DFT results

- otherwise clean InN(10-10), reaction NH3(g) + CH3* → NH2* + CH4(g) (exchange with a surface group; the molecule's H atom bonds to the surface group's C atom, and the rest of the molecule stays on the surface) at a surface In atom, a neighbouring N bears H, 1.61 nm² cell: RPBE//r2SCAN+rVV10 (remark: not checked against measurements) adsorption energy before reaction (negative if bound) -0.89 eV, reaction energy (from the separated reactants to the separated products) -0.57 eV, reaction energy (from the separated reactants to the adsorbed products, before desorption) -0.16 eV
- the reaction CO* → C* + O* on Si-terminated tetragonal WSi2(112) precovered with 14.5 Si per nm², 1.24 nm² cell: harmonic transition-state theory on rev-vdW-DF2 (remark: this method missed its lab check on clean surfaces' barriers; the surface itself rearranges; the search may have missed a lower arrangement of the layer) log10 of the forward rate constant in s⁻¹ (200 °C) 9.7, log10 of the forward rate constant in s⁻¹ (300 °C) 10.3, log10 of the forward rate constant in s⁻¹ (400 °C) 10.7, log10 of the reaction probability per collision from the gas (300 °C) 0.0